formula; space group; theory; screening wave vector [Å⁻¹]
Li4Sr3CaGa3AlN8; Pm, no. 6; a fit to the RPA's screening (on r2SCAN's bands); 1.33
Na2LiAgO2; Ibam, no. 72; a fit to the RPA's screening (on r2SCAN's bands); 1.24
LiSrAs; P-6m2; a fit to the RPA's screening (on r2SCAN's bands); 1.16
Bi2SiO4(SO4); I-4, no. 82; a fit to the RPA's screening (on r2SCAN's bands); 1.41
Dy2ScAlO6; P21/c; a fit to the RPA's screening (on r2SCAN's bands); 1.46
Ca3MgTe4O16; P2, no. 3; a fit to the RPA's screening (on r2SCAN's bands); 1.40
MgHg4SeS4; I-4; a fit to the RPA's screening (on r2SCAN's bands); 1.19